| formula | symmetry | functional | electron-phonon coupling constant |
|---|---|---|---|
| PbPdTe | P2₁3 | linear response in PBEsol | 0.34 |